DFT results

formula, symmetry, method, electron effective mass [m_e]
SnSi3O8, "Immm, orthorhombic", mBJ, 0.40
Al4PAs3, "Amm2, orthorhombic", PBEsol+D3, 0.29